| formula | symmetry | system | method | remark | result |
|---|---|---|---|---|---|
| L10 AuCu | P4/mmm | +0.5% biaxial strain in the (001) plane | PET-OMat-S (machine-learned potential) | doubtful: it relaxed to a cell whose proportions differ from the given one's by over 8% | strain energy 0.090 meV/atom; average of the two in-plane principal stresses (tension taken as positive) 0.187 GPa |
| KCu$_2$NbSe$_4$ | Ama2 | under an applied pressure of 4 GPa | PW91 | doubtful | CBM effective mass 1.28 mₑ |
| MnFe$_2$CoNi$_8$ | Pmm2 | uniaxial strain ∥ [010]: +2.4% | DFT (LDA) | - | N(E) within ~0.4 eV of E$_F$ 0.919 states/eV per atom; spin polarisation near the Fermi level -35.47 %; largest local magnetic moment (spin contribution) 3.083 μ_B |
| In$_2$Ga$_2$PSbAs$_2$ | C2 | - | DFT-PBE | - | cell length a 13.32 Å; unit-cell edge length b 6.041 Å; unit cell dimension c 6.041 Å; density 5.122 g/cc; average distance from each atom to its closest neighbor 2.512 Å; angle β between the conventional lattice vectors a and c 116.4 ° |